{"formula": "orthorhombic IrAgCu", "sg": "No. 44", "case": "at 3 gigapascals", "xc": "LDA", "volume [Å³/atom]": 14}
{"formula": "rhombohedral In₃GaO₆", "sg": "No. 146", "case": "under biaxial strain of +1% in the (0001) plane", "xc": "r²SCAN", "volume [Å³/atom]": 12}